{"compound": "KAuO2 (potassium aurate(III))", "space_group": "Pmmm", "system": "temperature: 300", "method": "hybrid DFT (HSE06)", "phonon thermal conductivity along c at room temperature from Boltzmann transport calculations with the HSE06 hybrid functional [W m⁻¹ K⁻¹]": 26.33}
{"compound": "ZrAuTl", "space_group": "F-43m", "system": "temperature: 300", "method": "hybrid DFT (HSE06)", "phonon thermal conductivity along c at room temperature from Boltzmann transport calculations with the HSE06 hybrid functional [W m⁻¹ K⁻¹]": 9.48}
{"compound": "NbSbO5", "space_group": "Imma", "system": "temperature: 300", "method": "hybrid DFT (HSE06)", "phonon thermal conductivity along c at room temperature from Boltzmann transport calculations with the HSE06 hybrid functional [W m⁻¹ K⁻¹]": 7.84}
{"compound": "TaIrSn", "space_group": "F-43m", "system": "temperature: 300", "method": "hybrid DFT (HSE06)", "phonon thermal conductivity along c at room temperature from Boltzmann transport calculations with the HSE06 hybrid functional [W m⁻¹ K⁻¹]": 23.31}